Computed values

compound, system, theory, remark, lower limit of log10 of the uptake rate on TiN(100) over that on Si3N4 (350 °C), upper limit of log10 of the uptake rate on TiN(100) over that on Si3N4 (350 °C)
bare TiN(100) compared with a-Si3N4 terminated by 4.3 NH2 and 4.3 NH groups per nm², "initial uptake of RuO4 after the inhibitor bis(dimethylamino)dimethylsilane (100 Pa; a layer with a one-molecule gap in each cell wherever it stays), 10 Pa precursor partial pressure", transition-state theory on rev-vdW-DF2//r2SCAN+rVV10 (no better than guessing on published processes), "this method missed its lab check on sticking probabilities; first steps on ideal surfaces, not a film's selectivity; one patch of a glass that a learned potential made; the limits are for a further step that takes 1 s or no time; the slab has a lower form; this approach missed its lab check on selectivity; uptake on TiN(100) is rough", 7.8, 10.1